First-principles data

Ba5TeS4 (R-3m) was studied in r2SCANh, where its net moment equals 0.00 μB per atom.
Al2MoO6 (P42/mnm) was studied in r2SCAN+rVV10, where its net moment equals 0.00 μB per atom.
Mn2TiSi (No. 123) was studied in OFR2, where its net moment equals 0.49 μB per atom.
CrV3O6 (No. 206) was studied in r2SCAN+U (remark: the magnetic order is undecided), where its net moment equals 0.00 μB per atom.
Within r2SCAN+rVV10, IrTaNbO7 (No. 160) (remark: the magnetic order is undecided) is found to have a net moment of 0.10 μB per atom.
Within DFT (r2SCAN), MgCu2Ag (No. 99) is found to have a net moment of 0.00 μB per atom.
ScNbF7 (No. 74) was studied in r2SCAN+rVV10, where its net moment equals 0.00 μB per atom.
WO3(N2O4) (P21) was studied in r2SCAN+rVV10, where its net moment equals 0.00 μB per atom.